Relaxed structures from a DFT study of these cases:
- bulk wurtzite AlN; stress-free
- bulk rock-salt HfN; stress-free
- a shorted capacitor of wurtzite AlN (0001) between HfN(110) electrodes; 8 cation planes thick, rock-salt HfN strained to fit the film, abrupt single-domain model

They can include metastable forms, forms that only their symmetry keeps from distorting, and reference structures, such as a clean host or a free molecule. Many lattices were held, and may come from another functional. Learned potentials proposed many of the starting structures, and made any amorphous part.

A periodic stack of film and electrode (80 Al, 36 Hf and 116 N atoms), relaxed in r2SCAN+rVV10 with its third lattice vector free:
232
Lattice="0 5.3705 0 -15.5034 0 0 0.0724 -2.0195 30.4869" pbc="T T T"
Al -12.416 0.006 0.034
Al -7.685 2.788 0.144
Al -3.074 0.092 0.179
N -0.059 -0.002 1.778
N -10.862 2.706 1.825
N -12.369 0.011 1.915
N -9.292 0.032 1.856
N -6.188 0.067 1.863
N -13.962 2.723 1.88
N -4.657 2.739 1.877
N -1.522 2.708 1.872
N -3.08 0.09 2.015
N -7.714 2.755 1.995
Al -13.974 0.895 2.358
Al -10.83 0.931 2.443
Al -7.745 0.933 2.45
Al -12.391 3.59 2.45
Al -9.317 3.619 2.438
Al -3.097 3.619 2.432
Al -1.51 0.939 2.502
Al -4.666 0.974 2.485
Al 0.003 3.623 2.452
Al -6.163 3.661 2.489
N -13.957 0.919 4.304
N -3.086 3.616 4.35
N -10.84 0.937 4.352
N -7.746 0.929 4.36
N -4.651 0.949 4.383
N -1.52 0.942 4.386
N -12.396 3.602 4.354
N -9.31 3.621 4.355
N -6.178 3.641 4.385
N 0.009 3.624 4.353
Al -15.482 0.037 4.941
Al -12.4 0.035 4.892
Al -9.295 0.039 4.93
Al -3.092 0.042 4.917
Al -13.948 2.704 4.906
Al -10.845 2.72 4.937
Al -7.742 2.73 4.907
Al -4.636 2.737 4.948
Al -1.542 2.734 4.94
Al -6.195 0.053 4.954
N -12.396 0.038 6.815
N -9.293 0.04 6.837
N -3.091 0.037 6.828
N 0.016 0.037 6.841
N -13.943 2.715 6.826
N -10.844 2.722 6.845
N -7.74 2.725 6.823
N -4.637 2.726 6.847
N -1.543 2.727 6.836
N -6.192 0.043 6.85
Al -13.938 0.928 7.405
Al -10.845 0.928 7.4
Al -7.739 0.939 7.408
Al -4.638 0.934 7.414
Al -1.545 0.933 7.4
Al -12.395 3.623 7.394
Al -9.283 3.619 7.398
Al -6.191 3.619 7.408
Al -3.092 3.623 7.415
Al 0.007 3.614 7.396
N -13.938 0.928 9.322
N -10.843 0.931 9.318
N -7.735 0.934 9.313
N -4.639 0.929 9.318
N -1.546 0.932 9.302
N -12.392 3.631 9.319
N -9.281 3.621 9.301
N -6.188 3.615 9.311
N -3.092 3.617 9.316
N 0.003 3.616 9.293
Al -12.386 0.048 9.896
Al -9.278 0.037 9.876
Al -6.185 0.03 9.896
Al -3.093 0.033 9.895
Al -0.007 0.032 9.864
Al -13.956 2.732 9.852
Al -10.826 2.731 9.857
Al -7.732 2.723 9.886
Al -4.642 2.718 9.895
Al -1.546 2.72 9.882
N -13.964 2.738 11.747
N -9.277 0.04 11.781
N -6.185 0.016 11.801
N -3.09 0.024 11.795
N -0.014 0.032 11.765
N -10.823 2.743 11.763
N -7.74 2.719 11.784
N -4.643 2.708 11.796
N -1.539 2.719 11.782
N -12.382 0.061 11.861
Al -14.004 0.96 12.293
Al -10.778 0.977 12.338
Al -12.4 3.583 12.287
Al -7.721 0.933 12.37
Al -4.636 0.919 12.382
Al -1.558 0.937 12.374
Al -9.266 3.628 12.377
Al -6.19 3.593 12.395
Al -3.094 3.601 12.377
Al -0.007 3.624 12.372
N -13.971 0.949 14.199
N -12.428 3.623 14.19
Al -12.398 0.065 14.342
N -7.732 0.925 14.251
N -4.63 0.9 14.275
N -1.541 0.945 14.268
N -10.831 0.997 14.285
N -9.288 3.633 14.279
N -6.207 3.564 14.304
N -3.086 3.585 14.271
N 0.024 3.627 14.279
Al -6.191 0.002 14.833
Al -13.937 2.705 14.844
Al -3.076 -0.001 14.855
Al -9.262 0.052 14.882
Al 0 0.061 14.853
Al -7.769 2.681 14.924
Al -4.628 2.685 14.893
Al -1.532 2.732 14.894
Al -10.879 2.833 14.855
N -6.154 -0.095 16.702
N -3.036 -0.062 16.728
N 0.01 0.102 16.72
N -9.233 0.263 16.724
N -13.908 2.596 16.707
N -10.946 3.168 16.704
N -4.636 2.636 16.795
N -1.466 2.771 16.814
N -7.827 2.521 16.869
Al -4.611 0.789 17.334
Al -9.674 1.995 17.288
Al -6.276 3.471 17.311
Al -15.358 3.701 17.269
Al -1.588 0.948 17.389
Al -3.089 3.563 17.524
Al -7.558 0.706 17.569
Al -14.125 0.97 17.645
Al -10.419 -0.679 17.693
Al -12.532 3.326 17.654
N -12.451 -0.083 17.97
N -9.862 -0.748 19.532
N -7.251 1.016 19.503
N -14.9 1.055 19.518
N -12.434 2.826 19.538
Hf -8.397 2.867 19.542
N -2.094 -0.811 19.662
Hf -5.861 -0.706 19.745
Hf -11.157 1.077 19.683
Hf -0.832 2.806 19.662
Hf -13.729 -0.758 19.772
Hf -3.334 1.029 19.804
N -4.588 2.863 19.824
Hf -8.538 0.143 21.139
N -12.403 0.144 21.223
Hf -0.747 0.142 21.191
Hf -13.693 1.938 21.21
Hf -5.945 1.937 21.185
N -9.767 1.979 21.153
Hf -11.107 3.725 21.173
N -7.216 3.745 21.222
N -4.613 0.158 21.328
N -2.04 1.941 21.31
N -15.034 3.683 21.256
Hf -3.336 3.729 21.286
Hf -13.688 -0.738 22.828
N -9.801 -0.742 22.819
Hf -5.943 -0.739 22.848
Hf -11.102 1.04 22.778
N -12.399 2.833 22.848
Hf -8.52 2.835 22.784
N -2.027 -0.737 22.907
N -14.993 1.039 22.874
N -7.231 1.047 22.854
Hf -3.335 1.041 22.902
N -4.648 2.834 22.917
Hf -0.758 2.831 22.862
N -12.393 0.156 24.432
N -9.811 1.941 24.407
Hf -11.113 3.73 24.434
N -7.245 3.717 24.446
N -4.649 0.142 24.492
Hf -0.765 0.145 24.519
Hf -8.518 0.152 24.488
Hf -13.689 1.942 24.494
Hf -5.922 1.945 24.502
N -2.045 1.949 24.504
N -14.959 3.741 24.474
Hf -3.333 3.74 24.567
N -9.815 -0.737 26.077
N -7.253 1.028 26.111
Hf -11.095 1.066 26.115
N -12.393 2.846 26.117
Hf -8.523 2.835 26.142
Hf -5.946 -0.758 26.163
Hf -13.675 -0.736 26.172
N -2.049 -0.75 26.23
Hf -3.334 1.049 26.205
N -14.947 1.061 26.193
N -4.638 2.83 26.171
Hf -0.758 2.829 26.169
N -9.851 1.983 27.439
N -7.219 -1.687 27.467
N -14.967 -1.629 27.495
N -12.377 0.175 27.452
N -4.655 0.155 27.503
N -2.015 1.919 27.493
Hf -11.046 -1.572 27.772
Hf -5.999 1.871 27.793
Hf -0.714 0.144 27.873
Hf -3.374 -1.632 27.985
Hf -8.527 0.147 28.047
Hf -13.61 1.996 27.975
N -15.372 1.47 29.63
N -1.566 -0.994 29.668
N -10.767 -1.146 29.82
N -12.4 1.616 29.837
N -4.468 -1.087 29.911
N -7.711 -0.939 29.947
N -9.143 1.5 29.934
N -6.109 1.678 29.881
N -13.871 -1.178 30.038
N -3.016 1.742 30.07
Al 0.036 3.348 30.268
Al -6.112 -1.858 30.419
Al -10.787 0.704 30.366
Al -4.521 0.749 30.41
Al -9.169 3.34 30.413
Al -13.868 0.589 30.483
Al -1.523 0.776 30.48
